Calculated properties

crystal & case & method & remark & result \\
\hline
gaseous hafnium tetrabromide (HfBr4) & Br atom (bonded to Hf; one of 4 alike), isolated molecule & r2SCAN+rVV10 & - & bromine–hafnium bond length 2.45 Å \\
clean (110) surface of tungsten & Br atom (in Br4Hf; bonded to Hf, and to W of the surface; one of 2 alike) of reacted HfBr4 (split into Br2Hf (on W) and 2 × Br (on W)), coverage 0.88 per nm² & r2SCAN+rVV10 & other products may be lower & bromine–hafnium bond length 2.60 Å; adsorbate–surface Br–W bond length 2.77 Å; z − z(top heavy atom of the adsorbate-free surface) 2.8 Å \\
amorphous Si$_3$N$_4$ with NH$_2$ and NH surface densities of 4.3 and 4.3 nm⁻², respectively & Br atom (in Br3Hf; bonded to Hf; accepting an H bond from N; one of 2 alike) of reacted HfBr4 (split into Br3Hf (on N) and Br (on Si)), coverage 0.86 per nm² & r2SCAN+rVV10 & one small patch, and a learned potential made the glass; the surface is metastable, as it has a lower form; other products may be lower & bromine–hafnium bond length 2.51 Å; hydrogen-bond distance to the H of the donor N–H group 2.53 Å; z − z(top heavy atom of the adsorbate-free surface) 1.4 Å \\
dehydrated a-SiO$_2$ (strained, exposed Si sites, 1.4 free OH nm⁻²) & Br atom (bonded to Hf; one of 4 alike) of intact adsorbed HfBr4, coverage 0.69 per nm² & r2SCAN+rVV10 & one small patch, and a learned potential made the glass; the surface is metastable, as it has a lower form; at best metastable, as a reacted form is lower & bromine–hafnium bond length 2.52 Å; z − z(top heavy atom of the adsorbate-free surface) 1.0 Å \\
(110) surface of molybdenum with a 2×1 superstructure of oxygen in threefold hollows at half-monolayer coverage & Br atom (bonded to Hf) of intact adsorbed HfBr4, coverage 0.89 per nm² & r2SCAN+rVV10 & partly dissociated, with a bond stretched by over 18% & bromine–hafnium bond length 2.49 Å; z − z(top heavy atom of the adsorbate-free surface) 3.9 Å \\